Calculated properties

Y<sub>2</sub>AgZn<sub>3</sub>Ga<sub>4</sub> (P-4m2) by r2SCAN meta-GGA → shear modulus G 41.4 GPa, E 107 GPa, Poisson's coefficient ν 0.30, density 6.89 g/cm^3, inverse volume compressibility 87.1 GPa, A<sub>U</sub> 0.25
La<sub>2</sub>Rh<sub>4</sub>AgSb<sub>3</sub> (P-4m2) by r2SCAN meta-GGA → CIELAB lightness 75, CIELAB a* (+ red, − green) -3, yellowness (b*) 0.00, C* 3
Li<sub>2</sub>MgH<sub>4</sub> (Pbam) by r2SCAN shifted to the HSE06 gap → E<sub>onset</sub> (direct absorption, α = 1/μm) 5.39 eV, calculated absorption onset relative to the band gap 0.83 eV, E<sub>onset</sub> (direct absorption, α = 10/μm) 5.76 eV, direct absorption coefficient at 589 nm 0.00 per μm, limiting efficiency of a 0.5-micrometre-thick solar cell based on the direct absorption spectrum 0.0 %
Co<sub>2</sub>ZnAl (P4/mmm) by r2SCAN meta-GGA → reflectance (λ = 450 nm) 48 %, reflectance (λ = 550 nm) 55 %, reflectance (λ = 633 nm) 55 %, reflectance (λ = 650 nm) 55 %
MnAg4Au3 (C2/m) by r2SCAN meta-GGA → Mn spin moment magnitude (with SOC) 4.32 Bohr magnetons
SrZnV<sub>2</sub>O<sub>7</sub> (P2<sub>1</sub>/c) by r2SCAN meta-GGA → absolute value of the nuclear quadrupole coupling constant of zinc 10.0 MHz, highest pure quadrupole resonance frequency of zinc 2.76 MHz
Ba<sub>2</sub>Pd<sub>6</sub>InBi (C2/m) by r2SCAN meta-GGA → number of electrons in occupied 5p states per Ba atom 6.0, centre of gravity of the occupied Ba 5p states with respect to the Fermi energy -13.70 eV, number of electrons in occupied 4d states per Pd atom 9.5, centre of gravity of the occupied Pd 4d states with respect to the Fermi energy -2.61 eV, number of electrons in occupied 5s states per In atom 1.3, centre of gravity of the occupied In 5s states with respect to the Fermi energy -6.01 eV
YZr3N4 (Pm-3m) by r2SCAN meta-GGA → DOS at E<sub>F</sub> 0.28 per eV per atom
Y<sub>6</sub>Cu<sub>2</sub>In (Immm) by r2SCAN meta-GGA → Drude plasma energy ħΩ_p 1.64 eV, rms band velocity at the Fermi level 1.91 ×10⁵ m/s, product of resistivity and mean free path 38.0 ×10⁻¹⁶ Ω m², plasma frequency along the direction where it is lowest 1.47 eV, largest principal plasma frequency 1.79 eV, ρλ product along the best axis 31.5 ×10⁻¹⁶ Ω m²
SrCu<sub>4</sub>BiP<sub>2</sub> (P4/mmm) by r2SCAN meta-GGA → bare Drude plasma energy 4.46 eV, minimum unscreened plasma energy over polarizations 3.86 eV, ħω of the lowest plasmon 14.80 eV, solar absorptivity of the opaque material 48 %, daylight transmittance of a 10 nm film 45 %, hyperbolic bandwidth 0.00 eV
PtSe2Br6 (P-1) by r2SCAN+rVV10 shifted to the HSE06 gap → n<sub>∞</sub> 2.41, ε<sub>∞</sub> 5.81, optical constant n at 589 nm 2.70, Δn(λ → ∞) 0.481, 589 nm birefringence 0.762, E<sub>onset</sub> (direct absorption, α = 1/μm) 2.45 eV
CaMnO<sub>2</sub>Br (C2/m) by r2SCAN+U → density of states effective mass for electrons 2.9 m_0, effective density of states at the conduction band edge at room temperature 1.3e+20 cm⁻³, energy separation to the next conduction band of the same spin 2.29 eV, effective hole mass 5.0 m_0, effective hole mass for density of states calculations 14 m_0, valence band effective density of states N<sub>v</sub> at room temperature 1.4e+21 cm⁻³
Ba<sub>2</sub>IrZn (R3m) by r2SCAN+rVV10 → Ir–Zn nearest-neighbor distance 2.56 Å, Ba–Ir nearest-neighbor distance 3.29 Å, Ba–Zn nearest-neighbor distance 3.29 Å
CsAgYBr<sub>6</sub> (C2) by r2SCAN+rVV10 → volume 38.7 A^3/atom
Ra<sub>3</sub>P<sub>6</sub>O<sub>6</sub>N<sub>8</sub> (P-3) by r2SCAN meta-GGA → conduction-band effective mass 0.49 m_0
K3(O2)2Cl (Immm) by r2SCAN meta-GGA → first-neighbor distance r(O–O) 1.33 Å, K–O nearest-neighbor distance 2.63 Å, K–Cl nearest-neighbor distance 2.93 Å
Y<sub>2</sub>SnF<sub>8</sub> (C2/m) by r2SCAN meta-GGA → calculated min. direct gap (incl. SOC) 5.18 eV
NiCu<sub>4</sub>Au (C2/m) by r2SCAN meta-GGA → average imaginary part of the interband relative permittivity (800–2500 nm) 31
BaIrAgGa<sub>2</sub> (P4/mmm) by r2SCAN meta-GGA (remark: metallic, and in good metals electrons carry most of the heat) → ratio of bulk modulus to shear modulus 2.74, longitudinal speed of sound 3.87 km/s, sound velocity v<sub>T</sub> (shear mode) 1.92 km/s, average sound speed v<sub>avg</sub> 2.15 km/s, T<sub>Debye</sub> 221 K, minimum phonon thermal conductivity 0.51 W/m-K
NaScPo2 (R-3m) by r2SCAN+rVV10 → number of electrons in occupied 3d states per Sc atom 1.6, occupied Sc 3d band center relative to the valence band maximum -2.23 eV, number of electrons in occupied 6p states per Po atom 4.8, occupied Po 6p band center relative to the valence band maximum -2.36 eV
Ba<sub>2</sub>Pd<sub>6</sub>InSn (C2/m) by r2SCAN meta-GGA → DOS at E<sub>F</sub> 0.35 per eV per atom
Sr2Ga3Al (Fmmm) by r2SCAN meta-GGA → average atomic basin volume of strontium from Bader analysis 21.2 Å3, average atomic basin volume of gallium from Bader analysis 31.5 Å3, average atomic basin volume of aluminum from Bader analysis 20.7 Å3
MnRu4Ga3 (I4/mmm) by r2SCAN meta-GGA → shear modulus G 115 GPa, E 296 GPa, Poisson's coefficient ν 0.28, density 10.4 g/cm^3, inverse volume compressibility 225 GPa, A<sub>U</sub> 0.38
Zr<sub>4</sub>AlSi (I422) by r2SCAN meta-GGA → bare Drude plasma energy 3.34 eV, minimum unscreened plasma energy over polarizations 3.19 eV, ħω of the lowest plasmon 16.96 eV, solar absorptivity of the opaque material 44 %, daylight transmittance of a 10 nm film 25 %, hyperbolic bandwidth 0.00 eV
SrCa<sub>4</sub>Cu<sub>2</sub>N<sub>4</sub> (P4/ncc) by r2SCAN meta-GGA → in-plane (ab) electron effective mass 0.75 m_0, electron effective mass along the c axis 1.2 m_0
ordered Rb<sub>1.5</sub>Li<sub>0.5</sub>CrO<sub>4</sub> (P-3m1) by r2SCAN meta-GGA → average atomic basin volume of rubidium from Bader analysis 24.0 Å3, average atomic basin volume of lithium from Bader analysis 3.7 Å3, average atomic basin volume of chromium from Bader analysis 7.0 Å3, average atomic basin volume of oxygen from Bader analysis 17.1 Å3
Ba<sub>2</sub>Ag<sub>4</sub>In<sub>5</sub> (Fmmm) by r2SCAN meta-GGA → bulk modulus K 49 GPa
AgInHfS4 (Imma) by r2SCAN meta-GGA → conduction-band effective mass 0.41 m_0
LaY<sub>6</sub>Pd<sub>3</sub> (Cmc2<sub>1</sub>) by r2SCAN meta-GGA → formation energy from the elements -0.51 eV atom⁻¹
CaCo<sub>3</sub>Rh<sub>3</sub>As<sub>4</sub> (P-6m2) by r2SCAN meta-GGA → absolute value of the nuclear quadrupole coupling constant of cobalt 17.9 MHz, highest pure quadrupole resonance frequency of cobalt 3.55 MHz, principal EFG component V<sub>zz</sub> at the Rh site 3.55 ×10²¹ V/m², quadrupole asymmetry parameter for rhodium 0.63
K<sub>2</sub>CaCu<sub>2</sub>Cl<sub>6</sub> (C2/m) by r2SCAN+rVV10 → principal EFG component V<sub>zz</sub> at the K site -0.72 ×10²¹ V/m², quadrupole asymmetry parameter for potassium 0.39, absolute value of the nuclear quadrupole coupling constant of potassium 1.05 MHz, highest pure quadrupole resonance frequency of potassium 0.536 MHz, principal EFG component V<sub>zz</sub> at the Ca site -1.02 ×10²¹ V/m², quadrupole asymmetry parameter for calcium 0.56
Ra<sub>3</sub>CaU<sub>2</sub>O<sub>9</sub> (P-3m1) by r2SCAN+U → formation energy from the elements -3.42 eV atom⁻¹